## Ba3SrLa4V8O24 (P4/mmm)
r²SCAN results
shear elastic modulus: 106 GPa
tensile modulus: 266 GPa

## trigonal WCo3N5 (No. 156)
r²SCAN results
ΔHf: -0.04 eV per atom

## monoclinic RuCuLaSrO6 (No. 7)
r2SCAN+U results
energy gain ΔE of the lowest spin order identified, collinear or noncollinear, vs. the candidate's own order: 0.0 meV per magnetic atom
noncollinear stabilization energy with the crystal structure held fixed: 0.0 meV per magnetic atom
E(lowest collinear) − E(noncollinear): 0.0 meV per magnetic atom
noncoplanar stabilization energy relative to the most stable coplanar or collinear spin configuration: 0.0 meV per magnetic atom
stabilisation of the most favourable collinear or non-collinear magnetic structure with respect to FM: 18 meV per magnetic atom
magnetization allowing for noncollinear spins: 0.00 T

## rhombohedral MoZnN2 (No. 160)
r²SCAN results
calculated band gap volume deformation potential: -2.50 eV
band gap pressure coefficient: 9.7 meV per GPa
calculated volume deformation potential of the minimum direct band gap: -2.10 eV

## monoclinic Ni5Ba4Si4O20 (No. 12)
r2SCAN+U results
volume: 13.5 Å^3/atom

## tetragonal Nb2TiMg (No. 129)
r²SCAN results
ΔHf: 0.03 eV per atom

## rhombohedral Cu3Ni (No. 166)
r²SCAN results
volume: 11.2 Å^3/atom

## chromium germanium carbide MAX phase
r²SCAN results
theoretical density: 6.72 g/cm3
density of states at the Fermi energy: 0.39 per eV per atom
measured: density = 6.88 g/cm³ (theoretical density from lattice parameters)